First-principles data

AlNi<sub>3</sub>Ta<sub>2</sub> [P6<sub>3</sub>/mmc, No. 194], (10-10) surface plane, t<sub>film</sub> = 8.4 Å / v2-sregTM / calculated energy gap 0.0 eV
La3AuGa3Ge2 [P-62m], (10-10) surface, 18.9 Å film / DFT-r2SCAN / calculated energy gap 0.0 eV
SrBa<sub>5</sub>O<sub>6</sub> [C2/m, No. 12] / PBE0-1/3+SOC / calculated energy gap 4.9 eV
RhCrHf<sub>2</sub> [P4/mmm, No. 123] / DFT-HSE06 / calculated energy gap 0.0 eV
AgAuMn [I4mm, No. 107], (100) surface plane, t<sub>film</sub> = 8.3 Å / DFT-r2SCAN / calculated energy gap 0.0 eV
lead(II) zirconate [P2<sub>1</sub>/c, No. 14], (100) surface plane, t<sub>film</sub> = 13.9 Å / DFT-HSE06 / calculated energy gap 3.9 eV
Sn<sub>2</sub>Ru [I4/mcm, No. 140], (100) surface plane, t<sub>film</sub> = 12.7 Å / DFT-HSE06 / calculated energy gap 0.0 eV
MgMnRhPt, (110) film, about 9 Å thick, with Cd for the outermost Mg / HISS / calculated energy gap 0.0 eV
L21 AlCu<sub>2</sub>Ti, (110) surface plane, t<sub>film</sub> = 6.3 Å / HISS / calculated energy gap 0.0 eV
CaMgAuIn, (110) film, about 12 Å thick (on the ordered crystal's own axes), with Zn for the outermost In / DFT-HSE06 / calculated energy gap 0.0 eV
Ca<sub>2</sub>CdAsBi [Cmc2<sub>1</sub>, No. 36], (100) surface plane, t<sub>film</sub> = 8.9 Å / HISS+SOC / calculated energy gap 0.6 eV
MgCdSe2 [P-4m2] / DFT-HSE06 / calculated energy gap 2.4 eV
In<sub>3</sub>AgRh<sub>2</sub>La<sub>3</sub> [P-62m, No. 189] / DFT-HSE06 / calculated energy gap 0.0 eV
Pt<sub>2</sub>SnO<sub>6</sub> [C2/m, No. 12], nanosheet, 2-layer stack / HISS+SOC / calculated energy gap 4.4 eV
ZrTa2 [P63/mmc], (10-10) surface, 14.4 Å film / DFT-PBEsol / calculated energy gap 0.0 eV
TiMoSi4 [C2/m], (001) surface, 14.1 Å film / HSE03 / calculated energy gap 0.0 eV
Ba<sub>4</sub>AsSe<sub>2</sub> [Cmcm, No. 63] / DFT-r2SCAN / calculated energy gap 0.0 eV
GaAl3Sb2As2 [Amm2] / DFT-PBEsol / calculated energy gap 0.4 eV
LuAgTe2 [P-421m], (100) surface, 13.7 Å film / DFT-HSE06 / calculated energy gap 1.6 eV
Na<sub>2</sub>KSb [Fm-3m, No. 225], (110) surface plane, t<sub>film</sub> = 10.9 Å / rev-vdW-DF2 / calculated energy gap 0.4 eV [measured: bulk Na2KSb (Fm-3m): band gap 1.0 eV]
ordered Sn<sub>0.5</sub>Si<sub>2</sub>Ge<sub>1.5</sub>C [Imm2, No. 44], (100) surface plane, t<sub>film</sub> = 7.0 Å / DFT-HSE06 / calculated energy gap 0.7 eV
CuPtSb [Cmce], (001) surface, 12.9 Å film / HSE12s / calculated energy gap 0.0 eV
BiSb<sub>3</sub>SeTe<sub>5</sub> [Cm, No. 8] / r²SCAN+D4 / calculated energy gap 0.3 eV
AuPdSb<sub>2</sub> [P-3m1, No. 164], (10-10) surface plane, t<sub>film</sub> = 3.7 Å / DFT-HSE06 / calculated energy gap 0.0 eV